Computed values

We ran optB88-vdW on a neutral missing Pt atom in monoclinic Ca2PtGe2 (space group #12) (supercell size: 30 atoms) and found that its N(E) within ~0.4 eV of EF is 0.442 states/eV per atom.